Computed values

When LaY2ScTe4 in P2/m is calculated with r2SCAN+rVV10, the quadrupole coupling size (Sc) is 1.18 MHz and the highest NQR line (Sc) is 0.252 MHz.
We ran DFT (r2SCAN) on LaAg3Ga2 in C2/m, No. 12 and found that its interband ε2 (3 eV) is 8.2 and its interband ε2 (5 eV) is 7.7.